| Compound | Method | Remark | Result |
|---|---|---|---|
| the reaction C2H2* → 2 CH* on Al/Co-terminated CoAl(110) | harmonic transition-state theory on optB88-vdW//rev-vdW-DF2 | the same calculation in rev-vdW-DF2 missed its lab check on barriers | log10 of the rate constant of the forward reaction in s⁻¹ at 200 °C -3.2; log10 of the rate constant of the forward reaction in s⁻¹ at 300 °C -0.4; log10 of the rate constant of the forward reaction in s⁻¹ at 400 °C 1.7; base-10 logarithm of the per-site reverse rate constant in s⁻¹ at 300 °C and unit coverages 1.6; log10 γ at 300 °C, γ = reaction probability per gas-surface collision 0.0 |
| loss of a C atom from COH* to the Rh(111) surface, leaving OH* + C* | harmonic transition-state theory on rev-vdW-DF2 | this method missed its lab check on barriers | log10 of the rate constant of the forward reaction in s⁻¹ at 200 °C -5.3; log10 of the rate constant of the forward reaction in s⁻¹ at 300 °C -2.2; log10 of the rate constant of the forward reaction in s⁻¹ at 400 °C 0.0; base-10 logarithm of the per-site reverse rate constant in s⁻¹ at 300 °C and unit coverages 2.8 |